At the HSE06 on r2SCAN geometries level, an O atom (bonded to 1 Ga and 3 Zn; 3.34 Å from the defect) at an O vacancy holding one H (charge -1; as H on metal; the missing O was bonded to 1 Ga and 3 Zn; nearest metals Ga at 1.7 Å, Zn at 1.9 Å, Zn at 2.1 Å, Zn at 2.3 Å and Ga at 3.5 Å) in amorphous Ga-Zn oxide (Ga:Zn = 1:2) (remark: such values missed their lab check; a learned potential made the glass; metals trap two of the electrons, and in HSE06 such forms are almost never as stable as charge +1) shows a ¹⁷O quadrupolar coupling constant C_Q of -2.83 MHz.